Computed values

2H-AlN, O–Ti defect pair (O<sub>N</sub>–Ti<sub>Al</sub>), charge +1, spin 1/2, about Cs symmetry, nucleus: Al with 4 N at 1.87 to 1.91 Å, 2.98 Å from the atom with the most spin, mean of 2 alike / r²SCAN on HSE06 geometries / quadrupole coupling eQVzz/h of ²⁷Al 4.13 MHz / net spin on the atom (in its Voronoi cell) 0.002 electrons